Calculations on AlCu2Mn (Fm-3m, cubic) (lattice parameters set to MnNi2Al values) with HISS yield a lowest zone-center optical phonon frequency (negative if imaginary) of 164.7 cm⁻¹.
With DFT (PBEsol), we obtain for Cs2CdS2 (Ibam) a lowest zone-center optical phonon frequency (negative if imaginary) of 41.39 cm⁻¹, a ⟨ε_∞⟩ of 4.207 and a n_avg (long-wavelength limit, mean over directions) of 2.051.
Calculations on Sr2Cu2PAs (P-6m2) with r2SCAN meta-GGA yield a lowest zone-center optical phonon frequency (negative if imaginary) of 87.67 cm⁻¹.
Calculations on PtBaCs2O4 (I-4m2, tetragonal) with HSE03 yield a lowest zone-center optical phonon frequency (negative if imaginary) of -106.6 cm⁻¹.
With r2SCAN meta-GGA, we obtain for AlB4P5 (R3m, rhombohedral) a lowest zone-center optical phonon frequency (negative if imaginary) of 103.8 cm⁻¹.
Calculations on Cd2Zn3S3Se2 (R3m) with DFT (PBEsol) yield a lowest zone-center optical phonon frequency (negative if imaginary) of 28.61 cm⁻¹.
Calculations on Ti2ZrBa3O9 (P-3m1, trigonal) with DFT (PBEsol) yield a lowest zone-center optical phonon frequency (negative if imaginary) of -74.46 cm⁻¹.
With DFT (PBEsol), we obtain for BiVNbTi (I4/mmm, tetragonal) ((100)-plane biaxial strain: -0.5%) a lowest zone-center optical phonon frequency (negative if imaginary) of 73.51 cm⁻¹.